According to r2SCAN+rVV10, rhombohedral Sb<sub>4</sub>SSe<sub>3</sub>Te<sub>2</sub> [R3m] (remark: doubtful: it includes the strain energy of another functional's geometry) has a heat of formation of -0.2 eV/atom.
According to PET-OMat-S (machine-learned potential), TiNbPt3Al3 [Pmm2] has a heat of formation of -0.7 eV/atom.
According to MACE-MPA-0 (machine-learned potential), MoCr2Ge [Ama2] has a heat of formation of -0.1 eV/atom.
According to PET-OMat-S (machine-learned potential), orthorhombic AuSn<sub>2</sub>Te<sub>3</sub> [Immm] has a heat of formation of -0.2 eV/atom.
According to r2SCAN+SOC, NaZnBiSb [I4/mmm] (remark: doubtful: it includes the strain energy of another functional's geometry) has a heat of formation of -0.2 eV/atom.
At the HSE06 level, tetragonal LaGaO [P4/nmm] shows a heat of formation of -2.1 eV/atom.
At the HSE06 level, KRb5Cu2Br4 [C2/m] shows a heat of formation of -1.1 eV/atom.
At the PBEsol level, hexagonal TiFe<sub>6</sub>Ge<sub>4</sub>Si<sub>2</sub> [P6/mmm] (remark: doubtful) shows a heat of formation of -0.4 eV/atom.